First-principles data

Q: What does DD-PBE0 give for N_O in amorphous In-Zn oxide (In:Zn = 1:5) (4-fold O site, pre-defect Zn–O distances 1.94/1.94/2.03/2.14 Å) (remark: a learned potential made the glass; not checked against measurements, and a related check on crystals missed; one site in one model)?
A: The (+/-) CTL below the CBM is 0.94 eV and the (+/-) CTL above the VBM is 1.75 eV.

Q: What does transition-state theory on r2SCAN+rVV10 give for the reaction Si2H6(g) → SiH3* + SiH3* (dissociative adsorption; SiH3 goes to the As atom and SiH3 to the Si atom) at the two atoms of one dimer (bare Si and bare As) on otherwise H-covered Si(001)-2×1 (2.36 nm² cell) (remark: this method missed its lab check on barriers)?
A: The lg(k/s⁻¹), adsorbed state → TS, at 800 °C is 10.5.

Task: estimate the HSE06 on r2SCAN geometries result for an In atom (neighbours O at 2.07, 2.10, 2.10, 2.24 and 2.33 Å; nearest metal Zn at 3.06 Å; 4.61 Å from the defect) at an O vacancy (charge +1; the missing O was bonded to 2 Ga and 1 Zn; nearest metals Ga at 1.6 Å, Zn at 1.8 Å, Ga at 2.0 Å, Ga at 3.3 Å and Ga at 3.4 Å) in amorphous mixed oxide of indium, gallium and zinc in the atomic proportions 1:1:4 (remark: a learned potential made the glass; it may ionize in a larger cell; this form is never the stable one in HSE06).
Answer: spin-up minus spin-down s-electron count in the atomic PAW sphere 0.012 electrons, p-orbital spin population in the atom's PAW sphere 0.005 electrons and atomic d spin population ρd within the PAW radius 0.000 electrons

Q: What does harmonic transition-state theory on r2SCAN+rVV10//rev-vdW-DF2 give for the elementary step CCCCC* + * → CCCC* + C* on Rh(111) (remark: the same calculation in rev-vdW-DF2 missed its lab check on barriers; the slab's lower magnetic state isn't used)?
A: The lg(k_fwd/s⁻¹) at 200 °C is 1.1, the lg(k_fwd/s⁻¹) at 300 °C is 3.1, the lg(k_fwd/s⁻¹) at 400 °C is 4.5 and the log10 of the reverse rate constant in s⁻¹ at 300 °C, per site at unit coverages is 0.2.

Task: estimate the r2SCAN+rVV10 result for the reaction B-C + HF → B-F + H-C of one molecule with one B-C bond in amorphous SiBCN with 8 at.% H (Si28B24N54C8H10 model) (at one 1.55 Å bond picked for a low transition state, with the attacked B bonded to 2 N and 1 C, and the leaving C to 3 B and 1 Si at angles of 93°, 99° and 105° to the bond, with the molecule beside it, before it reacts) (remark: the glass is a bond-switching model).
Answer: r(B_attacked–C_leaving) 1.55 Å, interatomic distance from the attacked B center to the F of the reacting molecule 3.11 Å, distance between the F of the molecule and the transferred H 0.99 Å and distance of the transferred hydrogen atom from the leaving carbon atom 3.07 Å

Q: What does transition-state theory on r2SCAN+rVV10 (no better than guessing on published processes) give for the initial uptake of HfCl4 after the inhibitor trimethoxy(propyl)silane (100 Pa; a layer with a one-molecule gap in each cell wherever it stays) on natively oxidised molybdenum (modelled by amorphous MoO3 with 4.1 OH per square nanometre) against amorphous SiO2 with 4.1 OH per square nanometre (precursor pressure of 10 Pa) (remark: this method missed its lab check on sticking probabilities; first steps on ideal surfaces, not a film's selectivity; one patch of a glass that a learned potential made; the slab has a lower form; this approach missed its lab check on selectivity; uptake on oxidised Mo is rough)?
A: The log₁₀ of the uptake selectivity ratio, oxidized Mo over SiO2, at 150 °C is 0.0, the log₁₀ of the uptake selectivity ratio, oxidized Mo over SiO2, at 250 °C is -0.1 and the log₁₀ of the uptake selectivity ratio, oxidized Mo over SiO2, at 350 °C is -0.2.

Q: What does rev-vdW-DF2 give for WHBr* on W(110)?
A: The shortest W_ads–W_surf distance is 2.50 Å, the d_min(Br–W), adsorbate Br to surface W is 2.75 Å, the d_min(H–W), adsorbate H to surface W is 1.90 Å, the W-Br bond length of the adsorbed species is 2.53 Å and the W-H bond length of the adsorbed species is 1.83 Å.

Task: estimate the HISS result for the Cr_Hf defect in baddeleyite-type hafnium(IV) oxide (spin-polarized, total moment 2 μB at charge state 0 and 3 μB at charge state -1) (remark: such values missed their lab check).
Answer: emission FWHM at 0 K for electron capture in charge state 0 0.66 eV

Q: What does r2SCAN+rVV10 give for polar orthorhombic (Pca21) ZrO2 with Cr on 12.5% of the cation sites and compensating vacancies on 3.12% of the O sites (stress-free, one quasi-random Zr28Cr4O62 cell, single domain, axis 1 the long one and 3 along the polarization as counted from fluorite) (remark: not checked against measurements)?
A: The elastic constant C11 is 342 GPa, the elastic constant C22 is 366 GPa, the elastic constant C33 is 372 GPa, the elastic constant C23 is 133 GPa, the elastic constant C13 is 113 GPa and the elastic constant C12 is 143 GPa.

Task: estimate the r2SCAN result for an O atom (bonded to 2 In, 1 Ga and 1 Zn at 1.89 to 2.28 Å) in amorphous mixed oxide of indium, gallium and zinc in the atomic proportions 2:1:1 (pristine structure from quench run 2) (remark: such values missed their lab check; a learned potential made the glass).
Answer: C_Q (e²qQ/h) of ¹⁷O -2.00 MHz and quadrupolar asymmetry parameter ηQ 0.48

Q: What does r2SCAN+rVV10 give for PH3/a-InGaZnO4, clean amorphous surface (molecular adsorption, coverage 0.86 nm⁻²) (remark: one small patch, and a learned potential made the glass)?
A: The d_min(P_ads-Zn_surf) is 2.38 Å and the largest change in P-H bond length on adsorption is -0.017 Å.

Q: What does ωB97M-V//r2SCAN+rVV10 give for tricarbonyl(trimethylenemethane)ruthenium adsorbed on a full inhibitor layer of butanethiol (bound by BuSH + OH* → C4H9S* + H2O; 3.0 per nm²) on hydroxylated ZrO2(-111) in the monoclinic phase, with 4.5 bridging OH/nm² (A = 1.33 nm² per cell) (remark: not checked against measurements; includes a rearrangement of the surface)?
A: The energy of molecular adsorption, with negative values meaning bound is -1.01 eV.